First-principles data

C5 Nb4 Si1 W2 in #156 was studied in r²SCAN, where its volume equals 12 Å³ per atom.
Ag1 Hf2 Ir1 in #123 was studied in MACE-MPA-0 (machine-learned potential), where its second-order elastic constant C44 equals 58.56 GPa, its Voigt-Reuss-Hill Poisson ratio ν_VRH equals 0.407, its longitudinal wave velocity of the polycrystalline aggregate equals 3.612 km s⁻¹, its speed of sound (shear waves, polycrystal) equals 1.431 km s⁻¹ and its elastic-constant Debye temperature TD equals 182.5 K.
Within GGA-PBEsol, Al2 La6 O1 in #225 is found to have a Voigt-Reuss-Hill Poisson ratio ν_VRH of 0.233, a longitudinal wave velocity of the polycrystalline aggregate of 3.560 km s⁻¹, a speed of sound (shear waves, polycrystal) of 2.102 km s⁻¹ and an elastic-constant Debye temperature TD of 230.8 K.
Within HSE, Cu2 Se3 Sn1 Te1 Zn1 in #8 (-1.2% biaxial strain in the (001) plane) (remark: doubtful) is found to have a computed minimum vertical band gap of 0.598 eV.